DFT results

## LaOBr, (101) film, about 14 Å thick, with Sb for the outermost La
GGA-PBEsol results
calculated bandgap energy: 2.58 eV